Simulation summary

* YNi (Cmcm): PBE mass density 6.04 g/cm3, formation energy with respect to competing phases -47 meV atom⁻¹, atomisation energy per atom 4.91 eV atom⁻¹, total DOS at the Fermi energy 0.80 per eV per atom
* LiInSe (Aem2): HSE06 calculated energy gap 0.8 eV
* RbAl<sub>3</sub>P<sub>6</sub>O<sub>20</sub> (C222<sub>1</sub>): r2SCAN, Reuss's bound at 300 K bulk modulus in the Reuss approximation at T = 300 K from the r2SCAN meta-GGA 60 GPa
* LaZnSbO (P4/nmm): HSE06 calculated smallest direct gap 0.59 eV
* Pt<sub>3</sub>Tl<sub>2</sub>Pb (P6/mmm): r2SCAN+rVV10 net magnetization 0.0 μB per atom
* vanadium dioxyfluoride (Cc): HSE06 calculated energy gap 2.9 eV
* magnesium oxide (Fm-3m): DD-r2SCANH offset of the lowest direct gap above the band gap computed with DD-r²SCANH 0.00 eV
* hafnium disulfide (I4<sub>1</sub>/amd): r2SCAN E<sub>f</sub> -1.7 eV atom⁻¹
* Cu<sub>4</sub>SI<sub>2</sub> (P2<sub>1</sub>): r2SCAN+D4, averaged at 300 K direction-averaged hole mass 1.35 m₀
* Cs<sub>2</sub>PtC<sub>2</sub> (P-3m1): HSE06 calculated smallest direct gap 2.00 eV
* PbP<sub>2</sub>N<sub>4</sub> (Cm): r2SCAN+rVV10 calculated energy gap 2.7 eV
* ScReB<sub>2</sub> (Pnma): r2SCAN, at 300 K with vibrations V(300 K) from r2SCAN with phonon contributions 11.55 A^3/atom